Simulation summary

- GaAs(110) (clean surface), surface Ga atom (bonded to 3 As, and to O of the adsorbate; 0.4 Å below the adsorbate-free surface's top heavy atom; one of 3 alike) beside reacted N2O (split into N2 (with no bond to the surface) and O (on Ga)), at a coverage of 0.74/nm²: PBEsol ΔSCF on r²SCAN+rVV10 geometries (remark: its lab check passed, but had no case like this; other products may be lower) binding energy offset of the gallium 2p3/2 photoemission peak from the substrate's own peak 0.02 eV
- GaN(10-10) (clean surface), surface Ga atom (bonded to 3 N, and to O of the adsorbate; 0.1 Å below the adsorbate-free surface's top heavy atom) beside adsorbed atomic O, at a coverage of 1.01/nm²: r²SCAN ΔSCF on r²SCAN+rVV10 geometries (remark: its lab check passed, but had no case like this) binding energy offset of the gallium 2p3/2 photoemission peak from the substrate's own peak 0.45 eV, initial-state Ga 2p3/2 chemical shift referenced to the substrate signal 0.21 eV, final-state (screening) contribution to the Ga 2p3/2 binding energy shift from the substrate line 0.24 eV
- hydroxylated (-111) face of monoclinic-phase HfO<sub>2</sub> bearing 2.3 terminal and 2.3 bridging OH groups per square nanometer, Ga atom (in C4H10Ga; bonded to 2 C, and to 2 O of the surface) of the adsorbed product of the step O-H* + GaEt3 → O-GaEt2* + C2H6, at a coverage of 0.76/nm²: HSE06 ΔSCF on r²SCAN+rVV10 geometries (remark: not checked against measurements; the product may have lower forms) Ga 2p3/2 BE shift relative to Ga with 3 C neighbors in free GaEt3 molecules -0.95 eV
- (101) surface of α-cristobalite SiO<sub>2</sub> with a single-silanol density of 4.9 nm⁻², Ga atom (bonded to 3 C, and to O of the surface) of intact adsorbed Ga(tBu)3, at a coverage of 0.61/nm²: PBEsol ΔSCF on r²SCAN+rVV10 geometries (remark: not checked against measurements) core-level Ga 2p3/2 binding-energy shift (relative to Ga bonded to 3 C in gaseous Ga(tBu)3) -1.08 eV
- clean β-Ga<sub>2</sub>O<sub>3</sub>(010) surface, surface Ga atom (bonded to 5 O; 1.7 Å below the adsorbate-free surface's top heavy atom) beside the adsorbed product of the step TiCl4 → TiCl3* + Cl*, at a coverage of 0.73/nm²: r²SCAN ΔSCF on r²SCAN+rVV10 geometries (remark: its lab check passed, but had no case like this; the surface is metastable, as it has a lower form; the product may have lower forms) binding energy offset of the gallium 2p3/2 photoemission peak from the substrate's own peak 0.77 eV, initial-state Ga 2p3/2 chemical shift referenced to the substrate signal 0.87 eV, final-state (screening) contribution to the Ga 2p3/2 binding energy shift from the substrate line -0.10 eV
- non-crystalline InGaZnO<sub>4</sub> carrying 6.9 OH per nm² of surface, surface Ga atom (bonded to 4 O; 4.7 Å below the adsorbate-free surface's top heavy atom) beside the adsorbed product of the step O-H* + O-AlCl2* → (O)2AlCl* + HCl (earlier: AlCl3 monomer binds at O-H and loses Cl as HCl), at a coverage of 0.86/nm²: HSE06 ΔSCF on r²SCAN+rVV10 geometries (remark: its lab check passed, but had no case like this; one small patch, and a learned potential made the glass; the surface is metastable, as it has a lower form; the product may have lower forms) binding energy offset of the gallium 2p3/2 photoemission peak from the substrate's own peak -0.20 eV
- wurtzite ZnO(10-10) hydroxylated to 3.0 terminal and 3.0 bridging OH plus 3.0 adsorbed H<sub>2</sub>O per nm², Ga atom (in C2H6Ga; bonded to 2 C, and to 2 O of the surface) of the adsorbed product of the step O-H* + GaMe3 → O-GaMe2* + CH4, at a coverage of 0.75/nm²: r²SCAN ΔSCF on r²SCAN+rVV10 geometries (remark: not checked against measurements; the product may have lower forms) XPS shift ΔE<sub>B</sub> of Ga 2p3/2 relative to Ga with 3 C neighbours in trimethylgallium vapour -1.41 eV, initial-state Ga 2p3/2 chemical shift relative to Ga bonded to 3 C in gaseous trimethylgallium (GaMe3) -0.53 eV, final-state (screening) contribution to the Ga 2p3/2 core-level shift relative to Ga bonded to 3 C in gaseous GaMe3 -0.88 eV
- gaseous gallium monochloride (GaCl), Ga atom (bonded to Cl), isolated, in vacuum: all-electron r²SCAN ΔSCF on r²SCAN+rVV10 geometries (remark: its lab check passed, but lacked some of these elements) XPS shift ΔE<sub>B</sub> of Ga 2p3/2 relative to Ga with 3 C neighbours in trimethylgallium vapour 2.15 eV